DFT results

## Cs2Ce2NpS6 (C2/m)
r2SCAN+rVV10 results
mean Bader atomic volume of cesium: 38.4 Å^3
mean Bader atomic volume of cerium: 20.6 Å^3
mean Bader atomic volume of neptunium: 19.5 Å^3
mean Bader atomic volume of sulfur: 34.3 Å^3

## Li3MgHg2 (P-3m1)
r²SCAN results
mean Bader atomic volume of lithium: 3.9 Å^3
mean Bader atomic volume of magnesium: 8.7 Å^3
mean Bader atomic volume of mercury: 44.5 Å^3

## VMoB2 (Pmc2_1)
r²SCAN results
mean Bader atomic volume of vanadium: 8.7 Å^3
mean Bader atomic volume of molybdenum: 12.9 Å^3
mean Bader atomic volume of boron: 8.5 Å^3

## La7Ir4Pd (Cm)
r²SCAN results
mean Bader atomic volume of lanthanum: 24.6 Å^3
mean Bader atomic volume of iridium: 34.0 Å^3
mean Bader atomic volume of palladium: 31.8 Å^3